Simulation summary

## Sr2YTaO6 (strontium yttrium tantalum oxide) (space group I4/m)
r2SCAN meta-GGA results
net magnetic moment: 0.00 μB per atom

## AlS (aluminum sulfide) (space group R3m)
Boltzmann equation in r2SCAN+rVV10 results
share of the lattice thermal conductivity that is tunnelling between modes at 300 K by the Boltzmann equation in r2SCAN: 0.09 %
ratio of the best direction's lattice thermal conductivity to the worst's at 300 K by the Boltzmann equation in r2SCAN: 22.09
lattice thermal conductivity in its worst direction at 300 K by the Boltzmann equation in r2SCAN: 2.69 W/(m K)
mean width of the phonons, as a share of their frequency, at 300 K by the Boltzmann equation in r2SCAN: 0.58 %

## NiMgP2O7 (space group C2)
r2SCAN+U results
remark: without LO-TO splitting
highest zone-center phonon frequency: 1144 cm⁻¹

## BiBa4AsO(103) (space group I4mm)
r2SCAN+rVV10 results
remark: may be polar
surface energy: 0.73 J/m²

## Sc4GeTe4 (space group C2/m)
r2SCAN+D4 results
net magnetic moment: 0.00 μB per atom

## intermetallic CrNi9Al2 (space group P4/mmm)
r2SCAN meta-GGA results
bulk modulus: 201 GPa

## SrS3 (strontium sulfide) (space group Aea2)
rev-vdW-DF2 results
calculated band gap: 0.92 eV

## Ca2GeO4 (space group Pnma)
r2SCAN meta-GGA results
formation energy: -2.80 eV per atom

## intermetallic Hg5Pb(031) (space group Pmmn)
r2SCAN+rVV10 results
surface energy: 0.51 J/m²

## KZrSnF7 (potassium zirconium tin fluoride) (space group Pmna)
PBE0 results
net magnetic moment: 0.00 μB per atom

## TmBO3 (space group Ama2)
r2SCAN meta-GGA results
electronic permittivity by r2SCAN: 3.22

## Zr4In2N (zirconium indium nitride) (space group I4_1/amd)
DFT (PBEsol) results
shear modulus: 58 GPa
Young's modulus: 152 GPa

## ZnSrOTe (space group Cmcm)
r2SCAN with the gap of HSE06, with independent particles results
highest principal refractive index at 532 nm: 2.83

## Pr2NiTiO6 (praseodymium nickel titanium oxide) (space group P2_1/c), (010) surface plane
r2SCAN+U results
surface energy: 1.37 J/m²

## intermetallic MnPtAl(10-12) (space group P6_3/mmc)
r2SCAN meta-GGA results
surface energy: 1.55 J/m²

## NiGaAlO4 (space group Imma), gap: HSE06, wavelength: 279, period: 113, width: 34, height: 169
Meep, on r2SCAN with the gap of HSE06 results
wire-grid extinction ratio at 279 nm: 0.6 dB
wire-grid transmittance at 279 nm: 98 %